DFT results

| Crystal | Case | Functional | Remark | Result |
|---|---|---|---|---|
| CH₃NC(CH₃)NCH₂* + O* → CH₃NC(CH₃)NCH* + OH* on Ir(111) | - | optB88-vdW//rev-vdW-DF2 | not checked against measurements | energy of reaction with all species adsorbed separately 0.44 eV |
| MoI dissociation step (MoI(a) → Mo(a) + I(a)) on Mo(110) with an existing oxygen adlayer of 8.0 atoms/nm² | A = 1.12 nm² | optB88-vdW//rev-vdW-DF2 | this method puts whole depositions too far uphill; the layer rearranges into a higher form than its reference, and a lower one may exist | energy of reaction with all species adsorbed separately 0.37 eV |
| porous methylated silica glass (SiCOH) containing two CH3 groups per three Si (modeled by Si₂₇C₁₈O₄₅H₅₄) | reaction Si-O + HCl → Si-Cl + H-O of one molecule with one Si-O bond, one bond chosen for a low TS, 1.64 Å long, coordination 3 O + 1 C at the attacked Si and 2 Si at the leaving O, angle at that O 133° | PBE0-D3(BJ) on r²SCAN+rVV10 geometries | the same calculation in r2SCAN+rVV10 missed its lab check on reaction energies; the glass is a bond-switching model | energy of reaction from the separated gas molecule and glass, negative when energetically favored 0.05 eV |
| the reaction Hf(NH2)I4* → Hf(HI)(NH)I3* on Hf/N-terminated HfN(100) | - | rev-vdW-DF2 | this method puts whole depositions too far uphill; the program warned about an electronic state | energy of reaction with all species adsorbed separately 1.41 eV |
| H loss from adsorbed SiH₂I₂ to give SiHI₂* and H* on the Ni/Si termination of NiSi(111) in the presence of preadsorbed Si (2.6 atoms nm⁻²) | A = 1.16 nm² | r²SCAN+rVV10//rev-vdW-DF2 | not checked against measurements | energy of reaction with all species adsorbed separately -0.88 eV |
| the reaction cyclo[CH2CH2CH2CH2CHCH]* → cyclo[CH2CH2CH2CHCHCH]* + H* on Ru(10-11) | - | r²SCAN+rVV10//rev-vdW-DF2 | not checked against measurements | energy of reaction with all species adsorbed separately -0.68 eV |
| reaction AlH(Cp)* → AlH* + (Cp)* on Al/Ir-terminated IrAl(110) | - | RPBE//rev-vdW-DF2 | this method puts whole depositions too far uphill | energy of reaction with all species adsorbed separately 0.05 eV |
| OH-terminated amorphous SiO₂ (4.1 OH nm⁻²) | reaction O-[C3H9Si]* + HfCp2Me2 → O-Hf(C5H5)2Me* + [C3H9Si]Me (HfCp2Me2 = bis(cyclopentadienyl)dimethylhafnium) at a full inhibitor layer of (dimethylamino)trimethylsilane (bound by SiMe3(NMe2) + H* → SiC3H9* + C2H7N; 2.8 per nm²), less one molecule per cell,, supercell area of 1.45 nm² | rev-vdW-DF2//r²SCAN+rVV10 | not checked against measurements; one patch of a glass that a learned potential made; the separated products may be too high; the slab has a lower form | reaction energy including product desorption, relative to the separated reactants -0.64 eV |
| SiBrN(CH₃)₂* dissociation to N(CH₃)₂* + SiBr* on Si-terminated MoSi₂(112) (tetragonal phase) | - | r²SCAN+rVV10//rev-vdW-DF2 | not checked against measurements; the surface itself rearranges | energy of reaction with all species adsorbed separately 0.05 eV |
| amorphous InGaZnO4 with 6.9 OH per nm² | etch step *Ga + *OH + HF(g) + HF(g) → *Ga-F + HF(g) + H2O(g) (HF turning OH into H2O, with a second HF as the proton's relay, with its F going to Ga), 1.16 nm² cell | r²SCAN+rVV10 | not checked against measurements; one patch of a glass that a learned potential made; the surface is metastable, as it has a lower form | reaction energy at infinite separation of both reactants and products -0.34 eV; best-site net reaction energy including product desorption, relative to the separated reactants -0.39 eV |
| CHNC(CH₃)NC* + O* → CNC(CH₃)NC* + OH* on Ni(111) | - | optB88-vdW//rev-vdW-DF2 | not checked against measurements | energy of reaction with all species adsorbed separately -0.52 eV |
| the reaction iPr-dad* → 2 CH3CH(CH3)NCH* on Al/Ni-terminated NiAl(110) | iPr-dad: 1,4-diisopropyl-1,4-diazabutadiene | RPBE//rev-vdW-DF2 | not checked against measurements | energy of reaction with all species adsorbed separately 0.07 eV |
| amorphous Si2N2O with 1.7 NH2, 3.4 OH and 3.4 NH per nm² | etch step (*NH)2(*O)SiF + HF(g) + NH3(g) → (*NH)(*O)SiF2 + *NH2 + NH3(g) (HF breaking the Si-N back bond, with NH3 as the proton's relay), at the Si that starts bonded to F at 1.59, O at 1.64, N at 1.69 and N at 1.71 Å, whose 1.71 Å bond breaks, 1.18 nm² cell | RPBE//r²SCAN+rVV10 | not checked against measurements; its edge-sharing tetrahedra may be unusually reactive; one patch of a glass that a learned potential made; one site of one small amorphous model; the surface is metastable, as it has a lower form | energy of reaction for infinitely separated reactants and products -0.73 eV; reaction energy from separated reactants to adsorbed products -0.83 eV; E_des of the gaseous product 0.09 eV |
| reaction Al(C2H5)(acac)* → Al(C2H5)* + acac* on Al-terminated θ-CuAl2(001) | acac: acetylacetonate | RPBE//rev-vdW-DF2 | this method puts whole depositions too far uphill; the surface itself rearranges | energy of reaction with all species adsorbed separately 0.47 eV |
| Si(100) 2×1 with both atoms of every dimer bearing one H | etch step H(g) → H (on the site's own Si), with the surface's Ge-Si (the named bond) parted (the first reaction of H• near the Si-Ge back bond of (*Ge)(*Si)(*SiH)SiH; Ge in place of one of the site's Si neighbours), cell area 1.18 nm² | RPBE//r²SCAN+rVV10 | not checked against measurements | reaction energy referenced to the separated reactants -1.03 eV |
| OH-terminated amorphous Ta₂O₅ (4.7 OH nm⁻²) | reaction O-H* + Hf(NMe2)4 → O-Hf(NMe2)3* + HNMe2 (Hf(NMe2)4 = tetrakis(dimethylamido)hafnium), supercell area of 1.27 nm² | r²SCAN+rVV10 | not checked against measurements; one patch of a glass that a learned potential made; the slab has a lower form | ΔE, separated reactants → adsorbed products -2.66 eV; reaction energy including product desorption, relative to the separated reactants -1.81 eV; gaseous product desorption energy 0.85 eV |